First-principles data

| Compound | Symmetry | Case | Theory | Remark | Result |
|---|---|---|---|---|---|
| Ga₄AlAsSb₄ | No. 8 | (010) surface, 8.5 Å film | r2SCAN | - | electron affinity 3.92 eV |
| PdPt₅B₄ | No. 5 | - | r2SCAN | - | calculated band gap 0.00 eV |
| InTe | No. 225 | silver replacing indium (AgIn), 1 in 16 | SOGGA | - | density of states within about 0.4 eV of the Fermi level 0.379 states/eV per atom |
| Hg₃S₂Se | No. 9 | (010) surface, 12.7 Å film | HSE06 | - | ionization energy 5.94 eV |
| MoCoGa | F-43m | W substituting for Mo, 1 in 8 | BLYP | doubtful: it includes the strain energy of another functional's geometry | substitution energy 0.20 eV |
| Cr₅B₆ | No. 65 | manganese replacing chromium (MnCr) (site 2 of 3), 1 in 20 | PBEsol | - | substitution energy 0.19 eV |
| MgHgS₂ | No. 8 | gold replacing magnesium (AuMg) (site 2 of 2), 1 in 8 | PBEsol | - | substitution energy 3.83 eV |
| HfRh₂Co | No. 123 | neutral rhodium-on-hafnium antisite defect (RhHf), 32-atom cell | PBEsol | doubtful: it relaxed to a cell whose proportions differ from the given one's by over 8% | density of states within about 0.4 eV of the Fermi level 1.163 states/eV per atom; net spin moment of the cell 0.053 μB; largest spin moment on one atom 0.499 μB |
| Cr2AlC | R3m | V substituting for Cr (site 2 of 2), 1 in 14 | r²SCAN+rVV10 | - | substitution energy -1.00 eV |
| Pd3Zn2Al2 | R-3m | (0001) surface, 6.8 Å film | optB86b-vdW | doubtful: it includes the strain energy of another functional's geometry | surface energy 1.36 J/m2 |
| Fe₂GaSi | No. 123 | neutral nitrogen in an interstitial position (Nᵢ), 32-atom cell, from the pure elements | r2SCAN | - | defect formation energy 0.67 eV |
| Y6PAs5 | C2/m | - | r²SCAN+SOC | - | density of states within about 0.4 eV of the Fermi level 0.079 states/eV per atom |